Simulation summary

Crystal; Symmetry; System; Theory; Remark; Result
interstitial H near the interface of amorphous SiO2 on amorphous InGaZnO4 (model 2); -; 0.9 Å into the amorphous SiO2 from interface 2, bonded to 1 O at charge +1, bonded to 1 Zn at charge -1, Fermi level at the VBM of amorphous InGaZnO4, against H2 molecules; HSE06 hybrid DFT; "one site in one model; not checked against measurements"; "E_form(q = 0) 2.25 eV; E_form(q = -1) 3.86 eV"
V_O in a-In-Ga-O (In:Ga = 1:1); -; -; HISS; "a learned potential made the glass; leaves out levels buried in the valence band; some of its traps are shallow in r2SCAN, and may ionise in a larger cell"; std. dev. over sites of the occupied defect KS level, charge 0 0.52 eV
Cl-terminated Ge(110); -; "reaction GeH4(g) + Cl* → GeH3* + HCl(g) (exchange with a surface group; the two bonds swap partners) at a surface Ge atom, 1.36 nm² cell"; ωB97M-V//r²SCAN+rVV10 with a CCSD(T) cluster correction; "not checked against measurements; a state may be no true minimum; includes the strain of a crowded layer"; backward barrier from the adsorbed products 0.48 eV
amorphous SiO2 surface with an OH density of 4.1 nm⁻²; -; reaction OH* + MeSH → SMe* + H2O (MeSH = methanethiol), 1.45 nm² cell, gas at 10 Pa; transition-state theory on ωB97M-V//r²SCAN+rVV10; "not checked against measurements; one patch of a glass that a learned potential made; the reference surface relaxed to a lower form; the slab has a lower form"; "Arrhenius activation energy for product desorption into the gas phase at 250 °C 0.30 eV; 250 °C desorption rate constant of the gaseous product, as log10(k/s⁻¹) 12.2"
amorphous indium gallium zinc oxide with an atomic ratio of In:Ga:Zn = 1:3:2; -; "O atom (bonded to 1 Ga and 2 Zn; to 2 Ga and 2 Zn without the defect; 2.86 Å from the defect) at an O vacancy (charge +2; the missing O was bonded to 3 Ga; nearest metals Ga at 1.7 Å, Ga at 1.9 Å, Zn at 3.1 Å, Zn at 3.3 Å and Ga at 3.4 Å)"; r2SCAN meta-GGA; "such values missed their lab check; a learned potential made the glass; includes a lasting rearrangement of the glass"; "¹⁷O quadrupolar coupling constant C_Q 4.52 MHz; quadrupolar asymmetry parameter η_Q 0.72"
yttrium-doped ZrO2 in the polar Pca2_1 phase, Y on 6.25% of cation sites with compensating V_O on 1.56% of O sites; -; (001) film at +1% biaxial strain, one quasi-random Zr30Y2O63 cell, uniform polarization reversal with oxygen crossing the cation planes, through Pbcm; DFT-LDA; not checked against measurements; "barrier height for polarization switching 134.2 meV per formula unit; ΔE(reversed − initial), same dopant site occupancy 2.4 meV per formula unit; P_s along c (ΔP/2) 66.7 μC cm⁻²"
RuCp2 adsorbed on hydroxylated rutile SnO2(110), with 4.7 terminal OH and 4.7 bridging OH per nm²; -; coverage 0.78 per nm², intact; rev-vdW-DF2//r²SCAN+rVV10; "not checked against measurements; the gap nearly closes, so it's sensitive to the cell and method; depends on the slab's thickness"; E_ads (negative for stable adsorption) -0.60 eV
Si(100)-(2×1), with one OH and one H on each dimer, and every OH on the same side of the row; -; etch step (*Si)2(*SiH)Si(OH) + HBr(g) → (*Si)2(*SiH)SiBr + H2O(g) (HBr replacing OH), 1.18 nm² cell; ωB97M-V//r²SCAN+rVV10 with a CCSD(T) cluster correction; "r2SCAN+rVV10 missed its lab check on barriers; a higher saddle may lie on the way; the saddle covers only a later part of the step; the saddle covers only part of the step"; backward barrier from the adsorbed product state 0.78 eV
the gas-phase insertion Ti(CH3)Cl3 + SiH2 → Ti(SiH2CH3)Cl3; -; -; PBE0-D3(BJ)//ωB97X-D3(BJ); the same calculation in ωB97M-V missed its lab check on transition metals' reaction enthalpies; ΔH_r(T = 298 K) -243.6 kJ/mol
the reaction SiHF3* → SiF3* + H* on Mo(110); -; -; RPBE//rev-vdW-DF2; not checked against measurements; surface reaction energy ΔE, each adsorbate in its own cell -1.31 eV
tetragonal HfO2 (P42/nmc); -; clamped to the polar phase's (111) plane at -1% biaxial strain, in its own lowest orientation; GGA-PBEsol; not checked against measurements; calculated energy band gap 4.54 eV
the aqueous reaction H2O + GaCl2(SbH2)(H2O) → GaCl2(OH)(H2O) + SbH3; -; undissociated molecules at 1 mol/L in pure water, no explicit solvent; DLPNO-CCSD(T)/CBS//B3LYP-D4 plus ωB97M-V/SMD solvation; checked against only a few measurements; Gibbs free energy of reaction at 25 °C 10.6 kJ/mol
amorphous gallium zinc oxide with an atomic Ga:Zn ratio of 1:2; -; "H atom (neighbours Zn at 1.81 Å (which has 4 O); nearest O at 2.17 and 2.25 Å) with the most spin in its sphere at interstitial H (charge 0; as H on metal; nearest metals Zn at 1.8 Å, Zn at 2.3 Å, Zn at 2.4 Å, Ga at 2.7 Å and Ga at 2.8 Å)"; r2SCAN meta-GGA; "a learned potential made the glass; the structure isn't a minimum in HSE06; this form is never the stable one in HSE06"; "¹H isotropic hyperfine coupling constant 1004 MHz; principal value of A(¹H) with the smallest magnitude 997 MHz; principal hyperfine parameter A_ii of ¹H (second largest in magnitude) 1005 MHz; ¹H hyperfine coupling tensor principal component (largest in magnitude) 1008 MHz"
the gas-phase reaction Al(dmap)Cl2 → Al(CH3NCH2CH(CH3)O)Cl2 + CH3; -; dmap: 1-dimethylamino-2-propoxide; a collision-limit estimate on ωB97M-V//PBE0-D3(BJ) with Lindemann falloff; not checked against measurements; log10 of the upper-bound rate coefficient in s⁻¹ (300 °C, 100 Pa N2 buffer gas) -10.6
NiAl; Pm-3m, No. 221; hafnium diffusion via vacancies, on Al's site, paired with a vacancy of Al, rich limits set by the pure elements or spontaneous vacancies, ignoring other compounds; RPBE on r²SCAN geometries; "the same calculation in r2SCAN missed its lab check; an upper bound; diffusion in real samples may be far faster"; "Q with thermal equilibrium vacancies (Ni-rich limit) 2.28 eV; Q with thermal equilibrium vacancies (Al-rich limit) 3.32 eV"
β-Si3N4(0001) with 6.0 NH2 and 6.0 NH per nm²; -; "etch step (*N)2SiF2 + H2S(g) → (*N)SiF2(SH) + *NH (H2S breaking the Si-N back bond; once the site has reacted with 1 HF; the site also has a dative bond to *NH2), 1.50 nm² cell"; RPBE//r²SCAN+rVV10; "not checked against measurements; other bonds change too"; reaction energy at the most favourable site found (product relative to separated reactants) -0.53 eV
adsorbed layer of atomic phosphorus on MoSi2(110) (tetragonal phase, Mo/Si-terminated); -; 1.25 nm² cell; r²SCAN+rVV10//rev-vdW-DF2; not checked against measurements; "integral formation energy per adsorbate at 14.4 nm⁻², PH3(g)/H2(g) references -0.51 eV; integral formation energy per adsorbate at 15.2 nm⁻², PH3(g)/H2(g) references -0.44 eV"
reaction Ir(MeCp)(cod)* → Ir(MeCp)* + cod* on Ir(211); -; cod: 1,5-cyclooctadiene; optB88-vdW//rev-vdW-DF2; "the same calculation in rev-vdW-DF2 missed its lab check; DFT didn't follow the whole path; an earlier saddle may be higher"; "forward activation barrier from the adsorbed reactant 0.82 eV; apparent activation barrier, referenced to the gas-phase reactant -3.43 eV"
HfC; Fm-3m; Cu migration by the vacancy mechanism, on Hf's site, paired with a vacancy of Hf; r2SCAN meta-GGA; not checked against measurements; solute–vacancy binding energy (positive = attractive) 2.71 eV
W; Im-3m, No. 229; W-site Sb impurity at the screw dislocation (b = 1/2⟨111⟩), Burgers vector 1/2⟨111⟩, line along ⟨111⟩, one defect per 8.2 Å of line; GGA-PBEsol; the same calculation in r2SCAN missed its lab check; binding energy to the dislocation (positive = attractive) 0.95 eV
TiO2 in the α-PbO2 structure with 3 Ti replaced by Hf in a cell of 8 formula units; -; one quasi-random cell, stress-free, space group P1; r²SCAN+rVV10; "not checked against measurements; the α-PbO2-type cell's phonons weren't tested"; "average bond length at the Hf sites 2.060 angstrom; effective coordination number (ECN) of hafnium 5.8; average bond length at the Ti sites 1.943 angstrom; effective coordination number (ECN) of titanium 5.3"
Cu2O(100) with a bridging OH density of 5.6 nm⁻², as a model of the native oxide on Cu; -; "reaction O-H* + Ru(tmm)(CO)3 → O-Ru(CO)3(tmm·H)* (Ru(tmm)(CO)3 = tricarbonyl(trimethylenemethane)ruthenium) at a full inhibitor layer of butylphosphonic acid (bound by BuPO3H2 + OH* → PC4H10O3* + H2O; 5.6 per nm²), less one molecule per cell,, 1.43 nm² cell"; optB88-vdW//r²SCAN+rVV10; "not checked against measurements; from a constrained structure, not a true saddle; the reference layer relaxed to a lower form"; "transition-state energy referenced to the reactants at infinite separation 4.59 eV; activation barrier from the adsorbed state 5.41 eV; ΔE_TS, inhibited minus uninhibited surface, each at its best site 4.42 eV"
gaseous Mo2F8O2, the dimer of MoOF4; -; from the crystal with space group P21/c, 8 formula units per primitive cell; rev-vdW-DF2; -; "total dipole moment 0.00 D; smallest harmonic vibrational wavenumber ν̃_min 67 1/cm"
amorphous gallium zinc oxide with an atomic Ga:Zn ratio of 1:1; -; "Ga atom (neighbours O at 1.81, 1.82 and 1.90 Å; nearest metal Zn at 2.72 Å; 1.73 Å from the defect) with the most spin in its sphere at an O vacancy holding one H (charge 0; as H on metal; the missing O was bonded to 2 Ga and 2 Zn; nearest metals Ga at 1.6 Å, Ga at 1.7 Å, Zn at 2.1 Å, Zn at 2.4 Å and Zn at 2.9 Å)"; r2SCAN meta-GGA; "not checked against measurements; a learned potential made the glass; this method's Ga and In couplings were 30 to 70% too small in two measured radicals; the isotropic part lacks core polarization; this form is never the stable one in HSE06"; "Fermi contact term of the ⁶⁹Ga nucleus 817 MHz; gallium-69 principal hyperfine value of least magnitude 777 MHz; gallium-69 principal hyperfine parameter A of intermediate magnitude 779 MHz; ⁶⁹Ga hyperfine coupling A_zz (largest-magnitude principal value) 894 MHz"
a free-standing (100) film of 6 cation layers cut from polar orthorhombic (Pca21) HfO2; -; polar axis c, 1×2 cell, bare, doped with 1 La for Hf and 1 interstitial H per 51 Å² cell, dopants in the outermost cation layer; r²SCAN+rVV10; "this method missed its lab check; the doped film is only metastable; the doped film is only metastable with the dopants in the middle"; seg. energy w.r.t. mid-film (negative means favorable) -2.915 eV per La
isolated system of one neutral hafnium atom and one neutral platinum atom; -; lowest electronic state found, relative to the separate atoms; scalar-relativistic ωB97M-V; not checked against measurements; "interatomic potential at 0.45 Å 7425.6 eV; interatomic potential at 0.5 Å 5222.2 eV; interatomic potential at 0.6 Å 2637.6 eV; interatomic potential at 0.7 Å 1432.8 eV; interatomic potential at 0.8 Å 813.0 eV; interatomic potential at 0.9 Å 473.9 eV"
second transition state in the aqueous cleavage of the Si-Si bond of Si(SiH3)(SnH3)(OH)-SiH3 (a cluster model of SiGeSn) by HF; -; "3 further explicit waters, etchant at 1 mol/L, associative path; at this point: Si-Si breaks and 2 H transfers"; B3LYP-D4/C-PCM; a structure keeps a stray imaginary mode; "Si–Si distance to the leaving group 3.609 angstrom; absolute value of the imaginary frequency 57 1/cm"
bixbyite In2O3; Ia-3; Mo on In's site, on the In site with 6 O neighbours at a mean 2.19 Å, net spin 0 μB at charge +3 and 1 μB at charge +2; r2SCAN meta-GGA; -; "configuration coordinate displacement ΔQ for the +3/+2 transition 1.61 amu^½ Å; max. atomic displacement, +3/+2 0.10 angstrom"
chlorine-terminated Si(001)-2×1 surface; -; "reaction GeH4(g) + Cl* → H* + GeH3Cl(g) (exchange with a surface group; the two bonds swap partners) at a surface Ge atom next to Si, 2.36 nm² cell"; RPBE//r²SCAN+rVV10; not checked against measurements; "energy of adsorption before reaction, with negative values for bound states 0.08 eV; net reaction energy including product desorption, from separated reactants to separated products -0.15 eV; energy of the adsorbed products relative to the separated reactants, before desorption 0.87 eV; desorption energy of the gas-phase product -1.02 eV"
amorphous indium gallium zinc oxide with an atomic ratio of In:Ga:Zn = 3:1:2; -; "O atom (bonded to 1 In, 1 Ga and 2 Zn; 3.62 Å from the defect) at interstitial H (charge +1; as a hydroxyl; nearest metals Zn at 2.3 Å, Zn at 2.3 Å, Zn at 2.5 Å, In at 2.6 Å and In at 2.7 Å)"; LAK on r²SCAN geometries; "such values missed their lab check; a learned potential made the glass"; ¹⁷O quadrupolar coupling constant C_Q -3.68 MHz
solid Ru(C5F5)(C5H5) (C5F5 has SMILES Fc1c(F)c(F)[c-](F)c1F); -; molecular crystal, space group P21/m, 2 formula units per primitive cell, hypothetical packing copied from the Fe analogue; rev-vdW-DF2; "this method missed its lab check on differences between like compounds; probably too high, as the crystal has no thermal expansion or disorder"; Δ_subS at 298 K and 1 bar 185 J/(mol K)
zinc-blende CdS; -; ruthenium substitutional on cadmium, in the growth that favours it most, with chemical potentials relative to the elements of 0 eV for Ru and -0.56 eV for Cd; r²SCAN with HSE06 band edges; not checked against measurements; "formation energy at the VBM for charge state +2 0.27 eV; formation energy at the VBM for charge state +1 1.11 eV; formation energy at the VBM for charge state 0 2.47 eV; formation energy at the VBM for charge state -1 4.68 eV; formation energy (E_F = E_g/2) 2.17 eV"